First-principles data

Formula	Space group	Case	Method	Remark	Result
Ba₂Bi₂Zn(010) slab	Ibam	terminated by Ba over Bi, from the bulk band edges	r2SCAN+rVV10	-	ionisation energy 2.98 eV
Cd3(AsO4)2	P21/c	Li on Cd's site, site 4e at 0.36 0.69 0.63	HSE06	-	(+/0) CTL above the VBM 0.52 eV; (+/0) CTL below the CBM 2.99 eV; (0/-) CTL above the VBM 0.70 eV; (0/-) CTL below the CBM 2.80 eV
Ag2HgGeS4	Pc	Sb on Ge's site, in the growth that favours it most	r2SCAN with HSE06 band edges	further charges may be stable	formation energy (EF = Eg/2) 0.40 eV
C	Fd-3m	Mg on C's site next to a vacancy of C	r2SCAN	Mg_C–v_C(-3) may not be converged; Mg_C–v_C(-4) may not be converged	(3-/4-) CTL above the VBM 4.62 eV